formula, system, functional, remark, result
interstitial H near the interface of amorphous HfO2 on amorphous In3GaZn2O8, "7.0 Å into the amorphous In3GaZn2O8 from interface 2, bonded to 1 O at charge +1, bonded to 2 In at charge -1", DFT-HSE06, one site in one model; one charge is only metastable; the glass itself may hold the carrier; its depth differs with its charge; this method missed its lab check, "+1/-1 CTL referenced to the VBM of amorphous In3GaZn2O8 3.15 eV; separation between the amorphous In3GaZn2O8 conduction-band edge and the +1/-1 trap level, EC − Et -0.88 eV; +1/-1 CTL referenced to the VBM of amorphous HfO2 3.39 eV; separation between the amorphous HfO2 conduction-band edge and the +1/-1 trap level, EC − Et 2.16 eV"
O vacancy with 2 N in place of 2 O beside it near the interface of amorphous Al2O3 on amorphous In3GaZn2O8, "d_int = 0.4 Å (in a-In3GaZn2O8, from interface #1)", HISS, one site in one model; a metastable level in HSE06; includes a wider rearrangement of the stack; a broken-symmetry spin state; the same calculation in HSE06 missed its lab check, +3/+2 CTL referenced to the VBM of amorphous In3GaZn2O8 2.19 eV; +2/+1 CTL referenced to the VBM of amorphous In3GaZn2O8 1.93 eV